adsorbed HCHO on Al/Ir-terminated IrAl(110) / detailed balance with unit sticking on rev-vdW-DF2 (remark: this method missed its lab check on binding energies) / common logarithm of the desorption rate coefficient k_des in s⁻¹ at 200 °C: 4.0 / common logarithm of the desorption rate coefficient k_des in s⁻¹ at 300 °C: 6.4 / common logarithm of the desorption rate coefficient k_des in s⁻¹ at 400 °C: 8.0